Computed values

Ru$_{2}$Ba$_{12}$O$_{15}$ (No. 12) was studied in r2SCAN meta-GGA, where its G equals 43 GPa and its Young's modulus equals 110 GPa.
Within r2SCAN+U, Ni$_{16}$CeSi$_{7}$O$_{32}$ (No. 215) is found to have a G of 86 GPa and a Young's modulus of 226 GPa.
Within r2SCAN+rVV10, MgAg$_{2}$GeTe$_{4}$ (No. 121) is found to have a G of 13 GPa and a Young's modulus of 36 GPa.
Cd$_{5}$Au$_{3}$ (No. 140) was studied in r2SCAN meta-GGA, where its G equals 25 GPa and its Young's modulus equals 69 GPa.
SnCaCs$_{2}$Br$_{6}$ (No. 14) was studied in r2SCAN+rVV10, where its G equals 8 GPa and its Young's modulus equals 21 GPa.
Within r2SCAN meta-GGA, CuK$_{3}$O$_{2}$ (No. 92) is found to have a G of 13 GPa and a Young's modulus of 34 GPa.
Within r2SCAN meta-GGA, Rb$_{2}$TeCl$_{2}$F$_{4}$ (No. 2) is found to have a G of 5 GPa and a Young's modulus of 14 GPa.
ordered Ta$_{0.5}$Nb$_{0.5}$N (No. 187) was studied in r2SCAN meta-GGA, where its G equals 244 GPa and its Young's modulus equals 592 GPa.
Ga$_{2}$InAsSe$_{3}$ (No. 25) was studied in r2SCAN+rVV10, where its G equals 21 GPa and its Young's modulus equals 54 GPa.
GaCo$_{11}$ (No. 164) was studied in r2SCAN meta-GGA, where its G equals 56 GPa and its Young's modulus equals 153 GPa.
Within r2SCAN meta-GGA, Cd$_{3}$Sr$_{3}$Si$_{4}$O$_{14}$ (No. 1) is found to have a G of 26 GPa and a Young's modulus of 70 GPa.
Mo$_{3}$W$_{13}$S$_{31}$ (No. 160) was studied in r2SCAN+rVV10, where its G equals 40 GPa and its Young's modulus equals 97 GPa.
Within r2SCAN+rVV10, Sn$_{5}$Se$_{8}$ (No. 166) is found to have a G of 20 GPa and a Young's modulus of 50 GPa.
Within r2SCAN meta-GGA, TiFeCo (Imma) is found to have a G of 76 GPa and a Young's modulus of 197 GPa.
Within r2SCAN meta-GGA, ScPt5Ga2 (I4/mmm) is found to have a G of 76 GPa and a Young's modulus of 204 GPa.
Within r2SCAN meta-GGA, Al$_{2}$SrO$_{4}$ (No. 4) is found to have a G of 49 GPa and a Young's modulus of 123 GPa.
Bi3IrSi4Te12 (R3) was studied in r2SCAN+rVV10, where its G equals 13 GPa and its Young's modulus equals 34 GPa.
Within r2SCAN meta-GGA, cubic EuF$_{2}$ is found to have a G of 33 GPa and a Young's modulus of 86 GPa. In experiments on it, the shear modulus is 30.81 GPa (fluorite, 300 K, Hill average, ultrasonic pulse).
Within r2SCAN meta-GGA, CuLiO$_{2}$ (No. 12) is found to have a G of 49 GPa and a Young's modulus of 125 GPa.
Sc$_{9}$Cs$_{2}$Te$_{12}$ (No. 162) was studied in r2SCAN+rVV10, where its G equals 20 GPa and its Young's modulus equals 51 GPa.
Within r2SCAN+D4, AlTe$_{3}$ (No. 164) is found to have a G of 16 GPa and a Young's modulus of 39 GPa.
Within r2SCAN meta-GGA, TlPt$_{3}$ (No. 194) is found to have a G of 35 GPa and a Young's modulus of 99 GPa.
HgIn$_{2}$GeP$_{4}$ (P$\bar{4}$2m, No. 111) was studied in GGA-PBEsol, where its G equals 33 GPa and its Young's modulus equals 85 GPa.
TaBaCsO$_{4}$ (No. 129) was studied in r2SCAN+rVV10, where its G equals 49 GPa and its Young's modulus equals 123 GPa.